* Li₂MnO₆W (#146): r2SCANh largest atomic magnetic moment 2.46 μ_B, magnetisation μ_0M 0.00 T, energy gain of the FM state over the most stable alternative spin configuration -5 meV per magnetic atom